First-principles data

- silicon monoselenide (Cmc2₁): r2SCAN+rVV10 density 3.64 g/cm³, cohesive energy 4.09 eV/atom
- Cu₁₆Se₃S₅ (P1): r²SCAN energy of formation -0.17 eV per atom
- Rh₅Bi₈ (C2/m), (301) facet: r2SCAN+rVV10 surface energy 0.74 J/m²
- Al₃TaN₄ (P6₃/mmc): r²SCAN shear modulus 244 GPa, Young's modulus 576 GPa
- BeRh₂O₄ (Pnma), (100) facet: r²SCAN surface energy 2.07 J/m²
- Ag5Ga6O12 (I-4): r²SCAN volume 13.8 Å³ per atom
- Ca₃C₁₂BrF (P3m1): r2SCAN+rVV10 net moment 0.00 μB per atom
- LaHf2NbC2N2 (R-3m): r²SCAN bulk modulus 233 GPa
- Na4GeTe4 (P-421c), neutral Ge vacancy: r2SCAN+rVV10 change of the net moment by a vacancy 0.00 μB
- KSe₂ (I4/mcm): r2SCAN+rVV10 (remark: the magnetic order is undecided) largest atomic moment 0.05 μB, magnetisation 0.03 T, size of the spin polarisation at Fermi level 72 %, lead of parallel spins over the best other order 4 meV per magnetic atom
- SrIrZn (Cmcm): r²SCAN shear modulus 32 GPa, Young's modulus 86 GPa
- HgMoTe₂ (P6₃/mmc): r2SCAN+rVV10 (remark: with spin-orbit coupling) energy above competing phases 50 meV/atom
- Ni₉O₁₄ (C2): r2SCAN+U largest atomic moment 1.66 μB, magnetisation 0.00 T, lead of parallel spins over the best other order -21 meV per magnetic atom
- K2Na3 (P42/mnm): r²SCAN energy of formation 0.04 eV per atom
- NaLi₆MgV₈B₁₈F₂ (P3m1): r²SCAN net moment 0.00 μB per atom
- LiAlW₂N₄ (Pnnm): r²SCAN energy of formation -1.04 eV per atom
- TlDy₁₅O₂₃(O₂) (P1), (111̄) facet: r²SCAN (remark: may be polar) surface energy 1.11 J/m²
- ZnTlGaSb₂ (P4bm), non-spin-polarized: r2SCAN+rVV10 density 7.38 g/cm³, cohesive energy 2.65 eV/atom, states at Fermi level 0.038 per eV per atom
- tin(IV) selenate (P3̄): HSEsol computed least direct gap 4.46 eV, density 4.29 g/cm³, energy above competing phases 53 meV/atom
- fluorite-type cobalt disilicide: r²SCAN mean energy of a set of vacancies 1.84 eV
- Ta₃Ge (P4/nmm): r²SCAN volume 17.4 Å³ per atom
- TlSr₂InV₂O₁₀ (P1̄): r²SCAN shear modulus 35 GPa, Young's modulus 92 GPa
- KLaCo₃Ge₃ (P4/nmm): r2SCAN+rVV10 elongation of the equilibrium shape 1, flatness of the equilibrium shape 7.86, share of the equilibrium shape on its main form of face 81 %, mean surface energy of the equilibrium shape 0.34 J/m², formation energy of a 5 nm particle -0.215 eV per atom
- MgRuSb (F-43m): r²SCAN volume 19.8 Å³ per atom